Computed values

Ac₂AsLi₆P₃ [Cm, #8] by r2SCAN+D3(BJ)-ATM -> directionally averaged hole effective mass (harmonic mean) 0.414 m₀, mixing energy relative to Li₃AcP₂ and Li₃AcAs₂ in the P3̄m1 structure 1.960 meV/atom